Computed values

Pd7BiTe2 (space group I4/mmm), (100) surface, 8.7 Å film by HSE06 => density of states within about 0.2 eV of the Fermi level 0.360 states/eV per atom
monoclinic Ca2ZnGa6 (space group No. 12), (110) facet, t_film = 15.1 Å by r²SCAN+D3(BJ) => density of states within about 0.2 eV of the Fermi level 0.328 states/eV per atom
monoclinic TaNb6Ru7 (space group No. 12), (110) facet, t_film = 8.5 Å by PBEsol => density of states within about 0.2 eV of the Fermi level 0.818 states/eV per atom
tetragonal MgNb2Rh3 (space group No. 123), (110) facet, t_film = 4.1 Å by BEEF-vdW (remark: doubtful) => density of states within about 0.2 eV of the Fermi level 0.912 states/eV per atom
monoclinic La8Al2Ge (space group No. 12), (001) facet, t_film = 13.4 Å by HSEsol => density of states within about 0.2 eV of the Fermi level 0.742 states/eV per atom
tetragonal BaMgAg (space group No. 129), (100) facet, t_film = 4.7 Å by HSE06 => density of states within about 0.2 eV of the Fermi level 0.688 states/eV per atom
tetragonal Ni4CuAl5 (space group No. 123), (101) facet, t_film = 8.5 Å by BEEF-vdW => density of states within about 0.2 eV of the Fermi level 0.473 states/eV per atom
KMnTe2 (space group I-4m2), (100) surface, 10.7 Å film by LDA => density of states within about 0.2 eV of the Fermi level 0.481 states/eV per atom, spin polarisation near the Fermi level 41.48 %, largest spin moment on one atom 3.654 μB
cubic vanadium (V) (space group No. 223) by LDA => density of states within about 0.2 eV of the Fermi level 1.459 states/eV per atom
orthorhombic Hf2InB2 (space group No. 65), (110) facet, t_film = 6.1 Å by r²SCAN => density of states within about 0.2 eV of the Fermi level 0.460 states/eV per atom
rhombohedral Mg2LaZn2Sn2 (space group No. 166), (11-20) facet, t_film = 11.7 Å by PBEsol (remark: doubtful) => density of states within about 0.2 eV of the Fermi level 0.406 states/eV per atom
tetragonal Ta3W2Ru (space group No. 123), (110) facet, t_film = 6.8 Å by HSE06 => density of states within about 0.2 eV of the Fermi level 0.694 states/eV per atom
β-Cr2N (space group P-31m), (10-10) surface, 8.2 Å film by HSE06 => density of states within about 0.2 eV of the Fermi level 0.421 states/eV per atom
tetragonal NiAu4Ag (space group No. 123), (110) facet, t_film = 8.1 Å by r²SCAN+rVV10 => density of states within about 0.2 eV of the Fermi level 0.682 states/eV per atom
WCu4Al3, slab cut parallel to the (110) plane, t ≈ 8 Å, outermost Al atoms replaced with Pt by HSE06 => density of states within about 0.2 eV of the Fermi level 0.355 states/eV per atom
layered perovskite distrontium ruthenate (space group No. 139), (001) facet, t_film = 19.0 Å by r²SCAN => density of states within about 0.2 eV of the Fermi level 0.502 states/eV per atom